First-principles data

According to r2SCAN + spin-orbit coupling, electrons in ZnInAsSe in R3m (remark: The undoped crystal's own electrons and holes change the coefficient by 10 μV/K or more up to 10¹⁸ per cm³ at 900 K, and the second set's often at heavier doping and lower temperature too. Those values hang on the gap, and on giving electrons and holes the same relaxation time. r2SCAN usually makes a gap too narrow. HSE06 gives these bands a gap of 0.90 eV) has a thermopower S with 1e+18 carriers/cm³ at 900 K of -282 μV K⁻¹ and a thermopower S with 1e+19 carriers/cm³ at 900 K of -149 μV K⁻¹.
According to r2SCAN + spin-orbit coupling, electrons in the conduction band of Al$_{2}$MgSe$_{4}$ in I$\bar{4}$ has a thermopower S with 1e+18 carriers/cm³ at 900 K of -609 μV K⁻¹, a thermopower S with 1e+19 carriers/cm³ at 900 K of -412 μV K⁻¹, a thermopower S with 1e+20 carriers/cm³ at 900 K of -231 μV K⁻¹ and a thermopower S with 1e+21 carriers/cm³ at 900 K of -91 μV K⁻¹.